DFT results

Task: estimate the vdW-DF-cx result for the (11-20) surface of SrCu3 [R-3m] (4.2 Å film).
Answer: work function φ 3.36 eV

Q: What does GGA-PBEsol give for the (10-10) face of hexagonal AlLa6Sb2 [P-62m, #189] (7.3 Å thick layer)?
A: The work function φ is 2.80 eV.